First-principles data

Zr6GeSb2 (P-62m) (species: H2, start: crystal) was studied in DFT-PBE, where its energy liberated on incorporation of H2 equals 1.33 eV per molecule and its first-step gravimetric H2 capacity equals 0.49 %.
Zr6CoSn2 (P-62m) was studied in DFT-r2SCAN, where its energy liberated on incorporation of H2 equals 1.95 eV per molecule and its first-step gravimetric H2 capacity equals 0.20 %.
Within DFT-PBE, Zr6SiBi2 (P-62m) (species: H2, start: crystal) is found to have an energy liberated on incorporation of H2 of 1.37 eV per molecule and a first-step gravimetric H2 capacity of 0.44 %.